DFT results

Within r2SCAN meta-GGA, CsRb<sub>2</sub>Ag<sub>3</sub>Bi<sub>2</sub> (space group #160) is found to have a cell volume per atom of 36.7 Å³ per atom.
NHF6 (space group No. 121) was studied in r2SCAN+rVV10, where its cell volume per atom equals 12.9 Å³ per atom.